Compound	Case	Method	Remark	Result
amorphous Si2N2O with 1.7 NH2, 3.4 OH and 3.4 NH per nm²	recoil ejection of Si(OH) from the surface, outward-normal kick to Si(OH) (1× Si-O, 2× Si-N surface bonds, Si at −2.26 Å relative to the highest atom), 1.18 nm² cell area, 0 K, one trajectory, 21.47 eV recoil	r2SCAN molecular dynamics	a learned potential made the glass	gain in potential energy (at 67.68 fs) 14.67 eV; gain in potential energy (at 87.48 fs) 14.10 eV; gain in potential energy (at 105.2 fs) 14.66 eV; gain in potential energy (at 126.77 fs) 13.51 eV
hydroxylated monoclinic HfO2(001) with 7.6 bridging OH per nm²	recoil ejection of Hf from the surface, T = 0 K, cell area A = 1.06 nm², E_recoil = 12.63 eV, outward and ⊥ surface, Hf bound to 6 substrate O atoms, height −1.70 Å relative to the topmost atom, single trajectory	r2SCAN molecular dynamics	may be off, as the trajectory didn't conserve energy well	gain in potential energy (at 14.8 fs) 1.90 eV; gain in potential energy (at 31.3 fs) 3.97 eV; gain in potential energy (at 50.8 fs) 5.81 eV; gain in potential energy (at 73.3 fs) 7.24 eV; gain in potential energy (at 103.3 fs) 8.68 eV; gain in potential energy (at 145.3 fs) 8.91 eV
bare MgO(100) surface	one impact of a neutral 35 eV Ar atom, incident along the normal, aimed at a point 0.1 Å from the highest Mg atom, on a line that passes 0.10 Å from Mg at the top and 0.09 Å from O 2.1 Å below the top, slab at 0 K, depths below the host's highest atom, negative above it	r2SCAN molecular dynamics	the total energy wasn't well conserved; one trajectory, not a mean	gain in potential energy (at 208.3 fs) 11.15 eV
initially bare Ge(100), with buckled dimers (p(2×2)), then modified (added F: 4.7 per nm²)	recoil ejection of F from the surface, kick along the outward normal to the F atom, which has 1 F-Ge bond to the surface and is outermost, 1.28 nm² cell at 0 K, one trajectory after a recoil of 5.18 eV	r2SCAN molecular dynamics	-	gain in potential energy (at 7.81 fs) 1.39 eV; gain in potential energy (at 17.49 fs) 2.86 eV; gain in potential energy (at 30.19 fs) 3.68 eV; gain in potential energy (at 43.3 fs) 4.07 eV; gain in potential energy (at 61.89 fs) 4.34 eV
initially bare Cu(110), then modified (added N: 16.7 per nm²)	recoil ejection of N from the surface, kick along the outward normal to the N atom, which has 4 N-Cu bonds to the surface and lies 0.05 Å below the highest atom, 0.72 nm² cell at 0 K, one trajectory after a recoil of 6.146 eV	r2SCAN molecular dynamics	-	gain in potential energy (at 102.19 fs) 5.67 eV
clean Mo(110) surface after addition of 21.5 H/nm²	recoil ejection of Mo from the surface, kick along the outward normal to Mo, 10 Mo-Mo and 4 Mo-H bonds to the surface, 1.17 Å below the highest atom, 0.84 nm² cell at 0 K, one trajectory at 10.13 eV recoil	r2SCAN molecular dynamics	-	gain in potential energy (at 112.48 fs) 8.46 eV; gain in potential energy (at 149.63 fs) 9.04 eV; gain in potential energy (at 202.14 fs) 9.11 eV
reconstructed variant of F-bearing amorphous Al2O3	one impact of a neutral 25 eV Ar atom, polar angle 0°, aim offset 0.1 Å from the middle of the largest open gap between the top atoms, incoming line 0.39 Å from Al (1.4 Å below top) and 1.55 Å from O (0.9 Å below top), 0 K substrate, depths below the host's highest atom, negative above it	r2SCAN molecular dynamics	one trajectory, not a mean; a learned potential made the glass	gain in potential energy (at 55.5 fs) 14.19 eV; gain in potential energy (at 76.1 fs) 14.89 eV; gain in potential energy (at 118.1 fs) 12.62 eV; gain in potential energy (at 138.3 fs) 10.20 eV; gain in potential energy (at 158 fs) 9.63 eV; gain in potential energy (at 199.7 fs) 9.54 eV
(100) face of silicon, 2×1 reconstructed and covered with one chlorine per dimer atom, after 0.8 chlorine atoms per square nanometer are swapped for fluorine	recoil ejection of SiF from the surface, one run with SiF recoiling as a unit at an initial 8.288 eV along the outward normal, bound to the surface by 3 Si–Si bonds, its Si starting 1.95 Å below the uppermost atom, 1.18 nm² supercell at 0 K	r2SCAN molecular dynamics	-	gain in potential energy (at 105.31 fs) 6.40 eV; gain in potential energy (at 128.18 fs) 6.52 eV
Si0.5Ge0.5(100) with Si-bonded OH and Ge-bonded H on each dimer, placed on alternate sides of the row	recoil ejection of GeH from the surface, GeH given a 8.068 eV kick as a whole normal to and out of the surface, 2 Ge-Ge and 1 Ge-Si bonds to the surface, Ge lying 2.09 Å below the top atom, 1.22 nm² lateral cell, 0 K, one MD run	r2SCAN molecular dynamics	-	gain in potential energy (at 11.8 fs) 0.90 eV; gain in potential energy (at 23.8 fs) 2.57 eV; gain in potential energy (at 38.8 fs) 4.18 eV; gain in potential energy (at 57.61 fs) 4.33 eV; gain in potential energy (at 81.94 fs) 5.64 eV; gain in potential energy (at 108.11 fs) 5.44 eV
AlN(0001) terminated by OH on 75 % and H2O on 25 % of the top-layer Al atoms	recoil ejection of N from the surface, T = 0 K, cell area A = 1.00 nm², E_recoil = 16.32 eV, outward and ⊥ surface, N bound to 4 substrate Al atoms, height −2.87 Å relative to the topmost atom, single trajectory	r2SCAN molecular dynamics	-	gain in potential energy (at 41.99 fs) 12.31 eV; gain in potential energy (at 52.49 fs) 12.69 eV; gain in potential energy (at 62.86 fs) 13.19 eV; gain in potential energy (at 74.76 fs) 13.66 eV; gain in potential energy (at 85.64 fs) 13.52 eV
free-standing single-layer hexagonal BN	one impact of a neutral 25 eV Ar atom, incident along the normal, aimed at a point 0.1 Å from the middle of the widest gap between the top atoms, on a line that passes 1.35 Å from N at the top and 1.38 Å from B at the top, slab at 0 K, depths below the host's highest atom, negative above it	r2SCAN molecular dynamics	one trajectory, not a mean	gain in potential energy (at 1.2 fs) -0.02 eV; gain in potential energy (at 7.1 fs) 0.31 eV; gain in potential energy (at 13 fs) 2.70 eV; gain in potential energy (at 20.6 fs) 11.67 eV; gain in potential energy (at 22 fs) 13.08 eV; gain in potential energy (at 49.1 fs) 12.98 eV
fluorinated anatase TiO2(001), with 4.7 terminal F per nm²	recoil ejection of Ti from the surface, kick along the outward normal to the Ti atom, which has 5 Ti-O bonds to the surface and lies 1.67 Å below the highest atom, 1.28 nm² cell at 0 K, one trajectory after a recoil of 15.93 eV	r2SCAN molecular dynamics	-	gain in potential energy (at 88.8 fs) 11.57 eV; gain in potential energy (at 121.8 fs) 12.37 eV; gain in potential energy (at 151.75 fs) 12.55 eV
amorphous SiO2 with 1.4 free OH per nm²	one impact of a neutral 5 eV Cl atom, incident along the normal, on a line that passes 0.34 Å from O 0.6 Å below the top and 1.46 Å from Si 1.2 Å below the top, slab at 0 K, depths below the host's highest atom, negative above it	r2SCAN molecular dynamics	the total energy wasn't well conserved; one trajectory, not a mean; a learned potential made the glass	gain in potential energy (at 1.3 fs) -0.07 eV; gain in potential energy (at 13.3 fs) -0.16 eV; gain in potential energy (at 25.3 fs) 0.23 eV; gain in potential energy (at 35.8 fs) 1.67 eV; gain in potential energy (at 41.8 fs) 1.56 eV; gain in potential energy (at 71.8 fs) 2.36 eV
clean Al(111) surface after addition of 4.8 O/nm²	recoil ejection of O from the surface, T = 0 K, cell area A = 0.83 nm², E_recoil = 9.763 eV, outward and ⊥ surface, O bound to 3 substrate Al atoms, height −0.01 Å relative to the topmost atom, single trajectory	r2SCAN molecular dynamics	-	gain in potential energy (at 60.09 fs) 7.86 eV; gain in potential energy (at 76.22 fs) 8.19 eV; gain in potential energy (at 94.17 fs) 8.49 eV; gain in potential energy (at 115.17 fs) 8.79 eV
β-Si3N4(0001) (clean, reconstructed surface)	one impact of a neutral 50 eV Ar atom, tilted 55° from normal incidence, impact parameter 0.82 Å relative to N 0.5 Å under the top and 1.53 Å relative to Si 1.9 Å under the top, 0 K, depth referenced to the highest host atom (negative above)	r2SCAN molecular dynamics	one trajectory, not a mean	gain in potential energy (at 115.5 fs) 26.32 eV; gain in potential energy (at 156.8 fs) 26.13 eV; gain in potential energy (at 532 fs) 10.08 eV
bare TiN(100) surface	one impact of a neutral 15 eV Ar atom, normally incident, impact parameters 1.08 Å (N, at the top) and 1.12 Å (Ti, 0.2 Å below the top), 0 K, depth zero at the highest host atom, positive inward, negative outward	r2SCAN molecular dynamics	one trajectory, not a mean	gain in potential energy (at 182.2 fs) 4.66 eV